Computed values

Calculations on InSbTe3 (R3m) with vdW-DF-C09 (remark: doubtful) yield a density of electronic states g(E) within roughly 0.2 eV on either side of the Fermi level of 0.173 states/eV per atom.
With GGA-PBEsol, we obtain for Cs2CuF4 (I4/mmm) (2 GPa) a density of electronic states g(E) within roughly 0.2 eV on either side of the Fermi level of 0.146 states/eV per atom, a spin polarisation in the vicinity of the Fermi level of -95.91 % and a largest local spin magnetic moment μ_spin of 0.708 μ_B.
Calculations on Cu2AgAl (Fm-3m) with GGA-PBE yield a density of electronic states g(E) within roughly 0.2 eV on either side of the Fermi level of 0.272 states/eV per atom and a mean Fermi velocity ⟨vF⟩ of 12.34 10⁵ m/s.
Calculations on CaPd5 (P6/mmm) (+1.6% biaxial strain in the (0001) plane, other dimensions held) with GGA-PBE yield a density of electronic states g(E) within roughly 0.2 eV on either side of the Fermi level of 0.973 states/eV per atom, a strain energy Es of 7.057 meV atom⁻¹ and an average in-plane stress (tensile positive) of 3.596 GPa.
With GGA-PBEsol, we obtain for Ga3InN4 (Pmmm) (remark: doubtful) a density of electronic states g(E) within roughly 0.2 eV on either side of the Fermi level of 0.030 states/eV per atom.
With AM05, we obtain for Ti2NbCN2 (P3m1) a density of electronic states g(E) within roughly 0.2 eV on either side of the Fermi level of 0.389 states/eV per atom.
With MS2, we obtain for Ca2CuO2Cl2 (I4/mmm) (biaxially strained by +2% in the (001) plane, cell otherwise fixed) a density of electronic states g(E) within roughly 0.2 eV on either side of the Fermi level of 0.120 states/eV per atom.
With GGA-PBEsol, we obtain for TiW (P3m1) a density of electronic states g(E) within roughly 0.2 eV on either side of the Fermi level of 1.321 states/eV per atom.